## hexagonal Y3Cu2AgAl3 (#174)
PBEsol results
enthalpy of formation: -0.47 eV/atom